Calculated properties

Calculations on Ru at the Σ11 (113)[1-10] symmetric tilt grain boundary in fcc Ir (substituting for Ir, 1.17 solute atoms per nm²) with r2SCAN (remark: the solute's site lies off the boundary plane) yield a shortest ruthenium-iridium distance of 2.66 Å, a Bader partial charge on the Ru solute of 0.38 e and a Δδn (normal expansion, relative to clean GB) of -0.01 Å.
With r²SCAN+rVV10, we obtain for the etch step (*O)3SiF + ClF3(g) → (*O)2SiF2 + *OClF2 (ClF3 breaking the Si-O back bond) on amorphous SiO2 with 4.1 OH per nm² (at the Si that starts bonded to F at 1.59, O at 1.60, O at 1.61 and O at 1.63 Å, whose 1.63 Å bond breaks, 1.45 nm² cell) (remark: this method missed its lab check on barriers; a lower path may exist; one patch of a glass that a learned potential made; one site of one small amorphous model; the reference surface relaxed to a lower form; the surface is metastable, as it has a lower form) an activation barrier relative to the adsorbed reactants of 0.84 eV, a ΔE‡ measured from the separated reactants of 0.07 eV, a reverse activation barrier of 1.41 eV and an overall activation energy (maximum energy increase from any state to any subsequent state) of 0.84 eV.
Calculations on tetragonal (P42/nmc) HfO2 with Te on 3.12% of the cation sites (stress-free, one quasi-random Hf31TeO64 cell) with r²SCAN+rVV10 yield an effective coordination number of tellurium of 4.7, a d_mean(Te), bond length of 2.072 Å, an effective coordination number of hafnium of 6.5, a d_mean(Hf), bond length of 2.131 Å, an effective coordination number of oxygen of 3.2 and a d_mean(O), bond length of 2.130 Å.
With rev-vdW-DF2//r²SCAN+rVV10, we obtain for Cl-covered InP(110) at a coverage of 12.2 Cl atoms/nm², starting from the clean surface (1.47 nm² surface cell) (remark: a rebuilt layer, which a real surface needn't reach; r2SCAN+rVV10 missed its lab check on level shifts) a vacuum-level shift ΔE_vac from the unmodified surface, with the slab-interior potential as reference of 1.48 eV.
With transition-state theory on PBE0-D3(BJ), we obtain for the gas-phase reaction PH2(OEt) → PH + EtOH (remark: not checked against measurements; the products need a change of spin) a log10 k∞ (s⁻¹) at 200 °C of -15.3, a log10 k∞ (s⁻¹) at 300 °C of -10.2 and a log10 k∞ (s⁻¹) at 400 °C of -6.6.
Calculations on an O atom (bonded to 3 In and 1 Zn; 3.69 Å from the defect) at interstitial H (charge +1; as a hydroxyl; nearest metals Zn at 2.2 Å, In at 2.6 Å, In at 2.7 Å, In at 2.8 Å and In at 2.9 Å) in amorphous multicomponent oxide with In, Ga and Zn cations in a mole ratio of 10:1:1 with r2SCAN (remark: such values missed their lab check; a learned potential made the glass; the sign means little, as η is near 1) yield an oxygen-17 quadrupolar coupling C_Q of 3.02 MHz and a quadrupolar asymmetry parameter ηQ of 0.91.
Calculations on a rutile TiO2 supercell (8 formula units) with 1 Hf substituting for Ti (commensurately strained (110) thin film on SnO2, film space group Cm, ideal rutile frame with b ≥ a) with LDA (remark: not checked against measurements; functionals give different space groups; for one orientation of the dopants; the cell is polar, so this may be a frozen ferroelectric's response; undoped rutile TiO2 comes out much too soft; includes local shifts around the defects) yield a point-charge polarization with formal ionic charges of 28.4 μC cm⁻².
Calculations on gaseous BH3(SMe2) (name: (dimethyl sulfide)trihydridoboron) with binary-encounter-Bethe (BEB) theory on Hartree-Fock orbitals with an ωB97M-V threshold (remark: not checked against measurements) yield a σ_max (total electron-impact ionization) of 12.2 Å² and an electron energy at the peak of the ionisation cross section of 70 eV.